* CuAgCdGeS2Te2 (C2): DFT-r2SCAN softest optical mode frequency at q = 0 (negative if unstable) 29.11 cm^-1
* NiCuIn (F-43m): DFT-HSE06 softest optical mode frequency at q = 0 (negative if unstable) 137.6 cm^-1